* orthorhombic UTcC2 [Pnma, No. 62]: PBEsol calculated band gap 0.00 eV
* NaCaSbCl6 [P312]: HSE06 calculated band gap 4.24 eV
* orthorhombic MoGe2 [Pnma, No. 62]: PBEsol calculated band gap 0.00 eV [lab value: MoGe2 (phase not stated): band gap = 0 eV (metallic, no gap)]
* monoclinic Cu2GaAlS4 [C2, No. 5]: PBEsol (remark: doubtful: it relaxed to a cell whose proportions differ from the given one's by over 8%) calculated band gap 1.23 eV
* tetragonal Nb3Se2 [I4/mmm, No. 139], ε_biax = +1% in the (001) plane: r²SCAN+D3(BJ) calculated band gap 0.00 eV
* SrCu3Ge4O12 [Im-3]: HSE06 calculated band gap 3.64 eV
* orthorhombic CoAsS [Pmn21, No. 31]: HSE06 calculated band gap 0.79 eV [lab value: CoAsS (cobaltite, Pca21): band gap = 0.5 eV]
* tetragonal LiCuSO4 [I-4, No. 82]: PBEsol+D3(BJ) calculated band gap 1.75 eV